{"formula": "alpha-quartz germanium dioxide", "sg": "P3_121", "case": "N substituting for O, charge +1, spin 1, about C1 symmetry, nucleus: O with 2 Ge at 1.72 to 1.77 Å, 2.79 Å from the atom with the most spin", "xc": "r2SCAN on HSE06 geometries", "remark": "a lower, rearranged state exists; in a test radical the isotropic part was over 25% off the all-electron value", "isotropic ¹⁷O hyperfine coupling a [MHz]": -3.96, "axial ¹⁷O hyperfine coupling b (A∥ = a + 2b) [MHz]": -5.05}
{"formula": "α-quartz silica", "case": "complex formed by an O vacancy and Al substituting for Si, charge 0, spin 1/2, about C1 symmetry, nucleus: O with 2 Si at 1.61 to 1.63 Å, 1.61 Å from the atom with the most spin", "xc": "r2SCAN on HSE06 geometries", "remark": "this charge is never the stable one; in a test radical the isotropic part was over 25% off the all-electron value", "isotropic ¹⁷O hyperfine coupling a [MHz]": -69.2, "axial ¹⁷O hyperfine coupling b (A∥ = a + 2b) [MHz]": -6.24}
{"formula": "monoclinic hafnium oxide", "sg": "P2_1/c", "case": "B substituting for Hf, charge 0, spin 1/2, about C1 symmetry, nucleus: O with 3 Hf at 2.11 to 2.23 Å and 1 O at 2.19 Å, with the most spin", "xc": "DD-PBE0 on HSE06 geometries", "isotropic ¹⁷O hyperfine coupling a [MHz]": -35.5, "axial ¹⁷O hyperfine coupling b (A∥ = a + 2b) [MHz]": -103, "quadrupole coupling eQVzz/h of ¹⁷O [MHz]": -10.6, "net spin on the atom (in its Voronoi cell) [electrons]": 0.653}
{"formula": "wurtzite ZnO", "sg": "P63mc", "case": "Mn on Zn's site, charge +1, spin 2, about Cs symmetry, nucleus: O with 1 Mn at 1.89 Å and 3 Zn at 2.00 to 2.06 Å, 1.89 Å from the atom with the most spin, mean of 2 alike", "xc": "PBEsol on HSE06 geometries", "isotropic ¹⁷O hyperfine coupling a [MHz]": -6.58, "axial ¹⁷O hyperfine coupling b (A∥ = a + 2b) [MHz]": 2.90, "quadrupole coupling eQVzz/h of ¹⁷O [MHz]": -1.64, "net spin on the atom (in its Voronoi cell) [electrons]": 0.080}